Simulation summary

According to DFT-LDA, a neutral vacancy on the oxygen sublattice (next to 1 Cd, 3 Mg and 2 Zn) in Mg2CdZnO4 (space group P4/mmm) (relative to the pure elements, supercell of 32 atoms) (remark: doubtful: it includes the strain energy of another functional's geometry) has a formation energy of 4.62 eV.
According to HSEsol, the (10-10) face of Ca3Pt2In3 (space group P-62m) (6.4 Å thick layer) (remark: doubtful: it includes the strain energy of another functional's geometry) has a surface energy of 0.97 J/m2.
According to r²SCAN, a neutral vacancy on the iridium sublattice in Y2VIr3 (space group R-3m) (simulation box of 24 atoms) has a density of states within about 0.4 eV of the Fermi level of 0.587 states/eV per atom.
According to HSE, a neutral Br interstitial in TlCdAsBr6 (space group P312) (27-atom cell, from the pure elements) (remark: doubtful: it includes the strain energy of another functional's geometry) has a formation energy of 1.40 eV.
According to MACE-MPA-0 (machine-learned potential), Sr2Pd5AuGa2 (space group P4mm) has a volume of 20.7 Å³/atom.
At the HSE level, the (001) face of NbVMo3 (space group Cmcm) (6.6 Å thick layer) shows a density of states within about 0.2 eV of the Fermi level of 0.780 states/eV per atom.
At the HSE level, the (001) face of ZnVO3 (space group P-1) (5.0 Å thick layer) shows a largest spin moment on one atom of 0.787 μB.
At the HSE level, the (010) face of HfZrCoSi2 (space group C2/m) (3.8 Å thick layer) shows a density of states within about 0.2 eV of the Fermi level of 0.573 states/eV per atom.
According to HSE, the (11-20) face of Nb4B2SnS (space group P-6m2) (8.2 Å thick layer) (remark: doubtful: it includes the strain energy of another functional's geometry) has a surface energy of 2.63 J/m2.
According to HSE, the (10-10) face of Au2Cu (space group P-62m) (6.5 Å thick layer) has a calculated band gap of 0.00 eV.
According to r²SCAN, a substitutional selenium impurity at the sulfur site in CuHfNS (space group R-3m) (1 in every 8 substituted) has a lattice constant a of 3.641 Å, a lattice constant c of 29.59 Å, a mean distance from the doped site to its 4 nearest neighbours of 2.456 Å and a change in volume per atom of 1.032 %.
According to HSE, Cd2Si2SbPAs2 (space group C2) has a density of 4.922 g/cm³, a mean distance to the nearest neighbour of 2.402 Å, a lattice constant a of 12.40 Å, a lattice constant b of 5.956 Å, a lattice constant c of 5.987 Å and a β of the conventional cell of 117.1 °.